First-principles data

When Hg7Se2Te5 (Cm, monoclinic) is calculated with MACE-MPA-0+D3(BJ) (machine-learned potential), the heat of formation is -0.12 eV per atom.
We ran DFT (PBEsol) on ordered Ta0.25Nb0.75P (C2, monoclinic) and found that its crystal density is 7.800 g/cm³, its mean NN distance is 2.515 Å, its a is 4.693 Å, its lattice parameter b is 11.28 Å, its cell length c is 4.693 Å and its interaxial angle β in the conventional cell is 90.08 deg.
When the neutral H interstitial in ordered Mg0.5Zn0.5F2 (Cmmm, orthorhombic) (under -2% of biaxial strain in the (001) plane ({001} on the underlying tetragonal axes), 24-atom cell) is calculated with DFT (PBE), the largest displacement magnitude among host-lattice atoms is 0.268 Å.
When ordered BeBr0.5Cl1.5 (Cm, monoclinic) is calculated with PET-OMAD-S+D3(BJ) (machine-learned potential), the mean atomic volume is 21.8 A^3/atom.
We ran EAM (force field) on Ag2Al3Co2 (Cm, monoclinic) (remark: doubtful: it relaxed to a cell whose proportions differ from the given one's by over 8%) and found that its G_VRH is 44.02 GPa, its VRH Young's modulus is 118.4 GPa, its Poisson's ratio from the Hill-averaged bulk and shear moduli is 0.345, its aggregate compressional wave velocity V_P is 5.353 km/s, its v_t (polycrystal) is 2.606 km/s and its Debye characteristic temperature from elastic data is 352.1 K.
When the (110) surface of YAuPb (F-43m) (7.1 Å film) is calculated with DFT (r2SCAN), the WF is 4.11 eV.
When ordered TiGe0.5Si1.5(001) surface (P2/c, monoclinic) (6.4 Å film) is calculated with DFT (PBE), the density of states within about 0.2 eV of the Fermi energy is 0.836 states/eV per atom.
We ran DFT (PBE) on Ga (Cmce, orthorhombic) (under +2.4% of biaxial strain in the (100) plane) and found that its density of states within about 0.4 eV of the Fermi energy is 0.261 states/eV per atom.
We ran PBEsol+D3 on the (110) surface of SnP (I4mm) (13.5 Å film) (remark: doubtful) and found that its density of states within about 0.2 eV of the Fermi energy is 0.413 states/eV per atom.
We ran optB86b-vdW on L12 Cu3Pt and found that its density of states within about 0.4 eV of the Fermi energy is 0.412 states/eV per atom.
When Co3Cu3S4Se2 (P3m1, trigonal) is calculated with HSEsol, the largest on-site spin moment is 2.090 Bohr magnetons.
We ran WC on Ge4HfSi4Ti2V (C222, orthorhombic) (remark: doubtful: it includes the strain energy of another functional's geometry) and found that its energy relative to the composition-weighted average of TiVGe2Si2 and TiHfGe2Si2 in their F222 forms is -3.348 meV atom⁻¹.
When ordered Na0.75Li1.25O (P-43m, cubic) is calculated with DFT (PBEsol), the highest phonon frequency at q = 0 for the cell used in the calculation is 543.6 cm⁻¹.
When Cl substituting for S in Janus SnSSe (P3m1) (1 in 9) is calculated with PBE+D3(BJ), the ΔE_sub is -0.41 eV.
We ran HSE06@PBE on Cl-site Te (site 1 of 3) in Cl4Nb (C2/m, monoclinic) (1 in 24) and found that its calculated highest occupied to lowest unoccupied eigenvalue gap is 1.039 eV, its net magnetic moment of the simulation cell (spin only) is 1 Bohr magnetons and its largest on-site spin moment is 0.336 Bohr magnetons.
When ordered Ge0.5Si0.5O2 (Pmmm, orthorhombic) is calculated with rigid-ion Morse (force field), the G_VRH is 153.5 GPa and the VRH Young's modulus is 391.9 GPa.
We ran WC on B19 MoPt(100) surface (9.0 Å film) and found that its calculated band gap is 0.00 eV.
We ran DFT (LDA) on AgAl2Co(110) surface (P4/mmm, tetragonal) (8.2 Å film) and found that its density of states within about 0.2 eV of the Fermi energy is 0.498 states/eV per atom and its largest on-site spin moment is 0.000 Bohr magnetons.
We ran DFT (PBEsol) on the (110) surface of TiTaNbC3 (I4mm) (8.9 Å film) and found that its density of states within about 0.2 eV of the Fermi energy is 0.257 states/eV per atom.
We ran PBE0@PBE on the (0001) surface of alpha-quartz SiO2 (P3121) (9.1 Å film) and found that its ionization potential (IP) is 10.14 eV. Experimentally, SiO2 (amorphous) has an ionisation energy of 9.4 eV.
We ran DFT (PBE) on the (110) surface of TiTaSi4 (F222) (6.3 Å film) and found that its mean NN distance is 2.454 Å, its slab thickness between the outermost nuclei is 5.637 Å and its minimum nearest-neighbour distance is 2.384 Å.
We ran PET-OMAD-S+D3(BJ) (machine-learned potential) on HfO4Si(110) surface (F-43m, cubic) (5.8 Å film) and found that its surface energy per unit area is 1.56 J/m^2.
We ran RPBE on a neutral Si vacancy in diamond cubic Si (Fd-3m) (54-atom cell, from the pure elements) (remark: doubtful: it includes the strain energy of another functional's geometry) and found that its formation energy E_f is 3.29 eV. In the lab, Si (Fd-3m) shows a vacancy formation energy of 3.95 eV (single crystal, from unified metal diffusion and crystal growth defect data).
When AlAsBiGa(11-20) surface (R3m, rhombohedral) (10.8 Å film) is calculated with PBE+D3(BJ), the ionization potential (IP) is 4.42 eV.
We ran DFT (PBE) on O3SiZn (C2/m, monoclinic) and found that its minimum nearest-neighbour distance is 1.665 Å.
We ran SCAN on a neutral vacant In site (next to 2 As and 2 P) in As4In6PSb (Pm, monoclinic) (24-atom cell, from the pure elements) (remark: doubtful: it includes the strain energy of another functional's geometry) and found that its formation energy E_f is 3.84 eV.
When a two-dimensional (2D) nanosheet of ordered Sn0.5Ge0.5Te0.5Se0.5 is calculated with DFT (PBEsol), the calculated band gap is 0.61 eV.
We ran DFT (LDA) on AgCl2Li(10-10) surface (R-3m, rhombohedral) (8.6 Å film) and found that its electron affinity is 4.33 eV.
When a two-dimensional (2D) nanosheet of ordered Mg0.5Cd0.5Cl2 (C2/m, monoclinic) (2 layers) is calculated with DFT (LDA) (remark: doubtful: the cell isn't fully relaxed), the electron affinity is 4.23 eV.
When Ag3Al6Nb4Si3 (Pmm2, orthorhombic) is calculated with PET-OMat-S (machine-learned potential), the heat of formation is -0.22 eV per atom.
We ran DFT (PBE) on MgO2Pb (P4/nmm, tetragonal) and found that its heat of formation is -1.60 eV per atom.
We ran PET-OMAD-S (machine-learned potential) on a neutral vacant Se site (site 1 of 3) in ordered NbSe1.5Te0.5 (P3m1, trigonal) (under +1% of biaxial strain in the (0001) plane, 24-atom cell, from the pure elements) (remark: doubtful: it includes the strain energy of another functional's geometry) and found that its formation energy E_f is 2.88 eV.